Crystal & System & Theory & Remark & k$_B$ T² d ln k/dT for the reaction from the adsorbed state at 250 °C [eV] & log10 of the surface reaction rate constant relative to the adsorbed state, k in s⁻¹, T = 250 °C & log10 of the reaction probability at 250 °C \\
\hline
clean Ru(0001) surface & reaction HfCp(NMe2)3 → C11H22HfN3* + H* (by C-H scission; HfCp(NMe2)3 = (cyclopentadienyl)tris(dimethylamido)hafnium) at a full inhibitor layer of 1-octanethiol (bound by OctSH → C8H17S* + ½ H2; 5.7 per nm²), less one molecule per cell,, supercell area 1.57 nm², p$_{gas}$ = 10 Pa & transition-state theory on rev-vdW-DF2//r2SCAN+rVV10 & not checked against measurements; from a constrained structure, not a true saddle; the inhibitors move aside, over an unknown barrier; the reference layer relaxed to a lower form; with estimated vibrations & 3.98 & -30.0 & -45.1 \\